First-principles data

[harmonic transition-state theory on optB88-vdW//rev-vdW-DF2] elementary step Mo(OH)Cl4* + * → MoOCl4* + H* on Mo(110) (remark: the same calculation in rev-vdW-DF2 missed its lab check on barriers; further bonds break past the saddle): lg(k_fwd/s⁻¹) at 200 °C = 6.0, lg(k_fwd/s⁻¹) at 300 °C = 7.4, lg(k_fwd/s⁻¹) at 400 °C = 8.3, log10 of the reverse rate constant in s⁻¹ at 300 °C, per site at unit coverages = -2.2
[optB88-vdW//rev-vdW-DF2] the reaction Rh(C2H4)(PF3)2* → Rh(PF3)2* + C2H4* on Rh(111) (remark: the same calculation in rev-vdW-DF2 missed its lab check): reaction barrier measured from the adsorbed reactant = 0.48 eV
[optB88-vdW//rev-vdW-DF2] elementary step CH3C(CH2)CH3* + * → CH3C(CH2)CH2* + H* on Ru(10-15) (remark: the same calculation in rev-vdW-DF2 missed its lab check): reaction barrier measured from the adsorbed reactant = 0.19 eV, transition-state energy relative to the gas-phase reactant = -1.58 eV
[harmonic transition-state theory on optB88-vdW//rev-vdW-DF2] reaction Al(dmap)(CH3)* → Al(dmap)* + CH3* on Ni(111), dmap: 1-dimethylamino-2-propoxide (remark: the same calculation in rev-vdW-DF2 missed its lab check on barriers): lg(k_fwd/s⁻¹) at 200 °C = 8.3, lg(k_fwd/s⁻¹) at 300 °C = 9.0, lg(k_fwd/s⁻¹) at 400 °C = 9.6, log10 of the reverse rate constant in s⁻¹ at 300 °C, per site at unit coverages = 7.7
[scalar-relativistic r2SCAN] an isolated pair of neutral As and Cd atoms, lowest electronic state found, spin-unrestricted: N_α − N_β at R = 0.8 Å = 1, N_α − N_β at R = 0.9 Å = 1, N_α − N_β at R = 1 Å = 1, N_α − N_β at R = 1.1 Å = 1, N_α − N_β at R = 1.2 Å = 1, N_α − N_β at R = 1.3 Å = 1
[transition-state theory on r2SCAN+rVV10 (no better than guessing on published processes)] bare Cu(111) surface versus a methylated amorphous SiO2 surface used to model SiOCH, with 2.8 Si-CH3 and 1.4 OH per nm², initial uptake of RuO4 after the inhibitor (dimethylamino)dimethyl(octyl)silane (100 Pa; a full layer wherever it stays), partial pressure of the precursor: 10 Pa (remark: this method missed its lab check on sticking probabilities; first steps on ideal surfaces, not a film's selectivity; one patch of a glass that a learned potential made; the slab may have a lower form; this approach missed its lab check on selectivity; uptake on Cu(111) may be too high; uptake on SiOCH may be too low): log10 of the ratio of the uptake rate on Cu(111) to that on SiOCH at 150 °C = 9.6, log10 of the ratio of the uptake rate on Cu(111) to that on SiOCH at 250 °C = 9.4
[ωB97M-V/C-PCM//B3LYP-D4 with no outer waters and a literature proton hydration energy] aqueous-phase deprotonation [Fe(NH2OH)(H2O)5]³⁺ → [Fe(NH2O)(H2O)5]²⁺ + H⁺, ligand, in any protonation state: hydroxylamine (remark: the same calculation in ωB97M-V/SMD missed its lab check; a ligand is largely a radical, so the oxidation state is only formal): dissociation constant (pKa, 25 °C) = -19.1
[collision-limit rate theory on PBE0-D3(BJ)//ωB97X-D3(BJ)] bimolecular gas-phase exchange Ga(C2H5)3 + Al(CH3)3 → Ga(C2H5)2(CH3) + Al(C2H5)(CH3)2 (remark: not checked against measurements; no saddle was found, and the real rate may be far lower): log10 k_∞ at 100 °C (upper limit, k_∞ in cm³ molecule⁻¹ s⁻¹) = -9.5, log10 k_∞ at 200 °C (upper limit, k_∞ in cm³ molecule⁻¹ s⁻¹) = -9.5, log10 k_∞ at 300 °C (upper limit, k_∞ in cm³ molecule⁻¹ s⁻¹) = -9.4, log10 k_∞ at 400 °C (upper limit, k_∞ in cm³ molecule⁻¹ s⁻¹) = -9.4
[PBE0-D3(BJ)//ωB97X-D3(BJ)] gas-phase dissociation Ge(OMe)4 → Ge(OMe)3 + OCH3 (remark: not checked against measurements): dissociation energy at 0 K = 3.61 eV
[PBE0-D3(BJ)] the gas-phase reaction InMe3 + HF → InMe2F + CH4 (remark: not checked against measurements; the barrier from the reactants' complex may be much higher): single-step enthalpy of the transition state relative to separated reactants at 298 K = -4.1 kJ mol⁻¹, entropy of activation at 298 K and 1 bar (elementary step, from separated reactants) = -129 J/(mol K)
[LAK on r2SCAN geometries] amorphous Ga-Zn oxide (Ga:Zn = 1:2), Zn atom (bonded to 4 O at 1.87 to 2.09 Å), defect-free, quenched sample 1 (remark: such values missed their lab check; a learned potential made the glass): ⁶⁷Zn quadrupole coupling constant (C_Q) = -24.9 MHz
[HSE06 on r2SCAN geometries] a-InGaZnO4 (cooling rate 3 K/ps), Zn atom (bonded to 4 O; 3.49 Å from the defect) at an O vacancy holding one H (charge +1; as H on metal; the missing O was bonded to 2 Ga and 1 Zn; nearest metals Ga at 1.7 Å, Zn at 1.8 Å, Ga at 2.1 Å, Zn at 3.6 Å and In at 3.6 Å) (remark: such values missed their lab check; a learned potential made the glass; includes a lasting rearrangement of the glass): ⁶⁷Zn quadrupole coupling constant (C_Q) = 27.4 MHz
[rev-vdW-DF2] reaction chain-C6* → CCCCC* + C* on Ru/Si-terminated CsCl-type RuSi(110), chain-C6: a chain of bare carbon atoms (remark: not checked against measurements): reaction energy with each species adsorbed separately = 0.64 eV
[transition-state theory on rev-vdW-DF2//r2SCAN+rVV10] α-cristobalite SiO2(101) with 4.9 single silanols per nm², reaction O-SiHCl2* + H → O-SiHCl* + HCl (ligand's removal by a hydrogen atom; following O-H* + SiHCl3 → O-SiHCl2* + HCl; the grafted Si is bonded to one O of the surface), 1.63 nm² cell (remark: not checked against measurements): log_10 r for barrier crossing from the gas phase (r in s⁻¹ per unoccupied site, p = 1 Torr, T = 100 °C) = 0.0, log_10 r for barrier crossing from the gas phase (r in s⁻¹ per unoccupied site, p = 1 Torr, T = 200 °C) = 1.2, log_10 r for barrier crossing from the gas phase (r in s⁻¹ per unoccupied site, p = 1 Torr, T = 300 °C) = 2.0, log_10 r for barrier crossing from the gas phase (r in s⁻¹ per unoccupied site, p = 1 Torr, T = 400 °C) = 2.5
[r2SCAN meta-GGA] (11-26)[1-100] symmetric tilt grain boundary in hcp Ti (remark: not checked against measurements): ideal work of cleavage of the bulk crystal on the GB planes = 4.31 J/m2
[r2SCAN-D4//ωB97X-D3(BJ)] Al–S bond in gas-phase AlS (remark: not checked against measurements): dissociation energy at 0 K = 4.40 eV
[B3LYP-D4/C-PCM] third transition state in the aqueous cleavage of the Si-O bond of Si(OH)2-O in the ring Si(OH)2O(SiH2O)4 (a cluster model of SiO2) by HF2⁻, 3 further explicit waters, etchant at 1 mol/L, associative path; at this point: Si-O breaks: Si–O_LG distance (LG: leaving group) = 2.239 angstrom, modulus of the imaginary frequency ω_i = 137 1/cm
[HSE06 hybrid DFT] Ge vacancy (V_Ge) near the interface of a coherent Si0.75Ge0.25 film on Si(001), in Si0.75Ge0.25, 0.7 Å from interface 1, bonded to 4 Si atoms (remark: one site in one model): net spin moment of the cell at charge 0 = 0.00 μ_B, shortest Si···Si separation across the vacancy, charge state 0 = 2.85 angstrom
[r2SCAN on r2SCAN+rVV10 geometries] pristine p(2×2)-reconstructed Si(100) with buckled dimers, Cl atom (in Cl2OW; bonded to W; one of 2 alike) of reacted WOCl4 (split into Cl2OW (on Si) and 2 × Cl (on Si)), coverage = 0.85/nm2 (remark: other products may be lower): Bader effective charge of chlorine in the ground state = -0.48 e
[HSE06+rVV10 on r2SCAN+rVV10 geometries] one Cu atom on free-standing monolayer 1H-MoTe2 with two Te vacancies, one in each face and as close as they can be (remark: not checked against measurements; leaving the opening costs more): penetration barrier through the sheet from the landing site = 0.86 eV
[optB86b-vdW] bilayer of H-WSTe (Te-W-S from the bottom) on MoSe2 in AbA BcB stacking, stacking sequence read from the bottom up, capital letters denote anions, lattice-matched by strain (remark: not checked against measurements): electrostatic potential jump from the vacuum below to the vacuum above = -1279.2 mV, wavenumber of the rigid-layer shear mode = 14.3 1/cm, LB mode frequency (rigid-layer approximation) = 26.6 1/cm
[ωB97M-V//ωB97X-D3(BJ)] the gas-phase dissociation Ir(O)H → IrH + O (remark: not checked against measurements): dissociation energy at 0 K = 4.48 eV
[B3LYP-D4/C-PCM with 12 explicit outer waters] [SnCl(H2O)3]⁺ dissolved in water, singlet, see-saw structure: mean Sn–Cl bond distance = 2.520 angstrom, mean Sn–O(water) bond distance = 2.435 angstrom, number of H-bonds donated to outer-shell waters = 6, no. of H-bonds accepted from outer H₂O = 1
[r2SCAN-D4/SMD//B3LYP-D4] aqueous cleavage of the In-O bond of In(OH)2(H2O)-OZn(OH)(H2O)2 (a cluster model of an oxide of In, Ga, Zn or Sn, such as IGZO or ITO) by H3PO4, with 3 extra explicit water molecules and 1 M etchant, route where the new group first attaches to the metal (remark: this method missed its lab check; includes the metal's uptake of water; the metal may hold too few waters; forms with a further bridge, which can be much lower, were left out): G(reactant complex) − G(separated reactants) at 25 °C = -62.4 kJ mol⁻¹, Gibbs free energy of the first transition state (In-O bond formation) relative to the separated reactants at 25 °C = -35.4 kJ mol⁻¹, Gibbs free energy of the first intermediate (bond intact, new non-water ligand on the metal) relative to the separated reactants at 25 °C = -79.4 kJ mol⁻¹, ΔG(separated reactants → Int2) at 25 °C, with the bond still intact and a new ligand other than water on the metal = -69.6 kJ mol⁻¹, Gibbs free energy of TS3 (In-O bond cleavage) relative to the separated reactants at 25 °C = -56.3 kJ mol⁻¹, G_rel of the product complex (25 °C, reference: infinitely separated reactants) = -65.1 kJ mol⁻¹